First-principles data

r2SCAN ΔSCF on r2SCAN+rVV10 geometries predicts that an O atom (in C6H14AlO2; bonded to C and Al; accepting an H bond from O; one of 2 alike) of the adsorbed product of the step O-H* + Al(OiPr)3 → O-Al(OiPr)2* + iPrOH on hydroxylated α-Al2O3 (0001) facet with bridge-bonded OH at a surface concentration of 15.3/nm² (coverage 0.73 per nm²) (remark: its lab check passed, but had no case like this; the product may have lower forms) has a core-level O 1s binding energy (from the vacuum level of the adsorbate-free surface, calibrated to one measured line) of 534.77 eV, a core-level O 1s binding-energy shift (relative to the substrate's own line) of 0.53 eV, an initial-state part of the O 1s shift (relative to the substrate's own line) of 0.16 eV and a final-state (screening) part of the O 1s shift (relative to the substrate's own line) of 0.37 eV. r2SCAN ΔSCF on r2SCAN+rVV10 geometries gives a C atom (in C8H21N2Si; bonded to 3 H and C; one of 6 alike) of reacted SiH2(NHtBu)2 (split into C8H21N2Si (on Mo) and H (on Mo)) on clean (110) surface of molybdenum (coverage 0.65 per nm²) (remark: its lab check passed, but had no case like this; other products may be lower) a core-level C 1s binding energy (from the Fermi level, calibrated to one measured line) of 284.65 eV.